AgCsF6 (R-3m, #166), under 1.5 GPa pressure; r2SCAN (remark: without LO-TO splitting); highest optical phonon frequency at Γ 638 1/cm